Q: What does rev-vdW-DF2 give for the band of the symmetric C-H stretch of CH3 bonded to C (2 modes per cell) at the reacting site after the step O-H* + Hf(MeCp)2Me(OMe) → O-Hf(MeCp)2(OMe)* + CH4 on OH-terminated α-cristobalite SiO2(101) with 4.9 single Si-OH groups per nm² (1.6 nm² per periodic cell) (remark: the product may have lower forms)?
A: The mean length of the stretching bonds is 1.103 Å.

Task: estimate the DFT (r2SCAN) result for a H interstitial (H_i) in m-ZrO2 (charge +1, C1 symmetry, local vibrational mode: the highest of 2, mainly a stretch of O-H).
Answer: share of the mode's kinetic energy (on the defect's H) 0.94 and share of the mode's kinetic energy (on an O 0.98 Å from the defect's H) 0.06